Calculated properties

Task: estimate the r2SCAN on r2SCAN+rVV10 geometries result for a surface Hf atom (bonded to 4 O and 2 F, and to O of the adsorbate; 1.1 Å below the adsorbate-free surface's top heavy atom) beside intact adsorbed CO2 on monoclinic HfO2(001) after fluorination, with 7.6 F atoms/nm² in bridge sites (θ = 0.95 nm⁻²) (remark: one of several forms of this termination; the surface is metastable, as it has a lower form).
Answer: ground-state q_Bader(Hf) 2.66 e and Q_Bader of Hf (final state, incl. core-hole charge) 2.84 e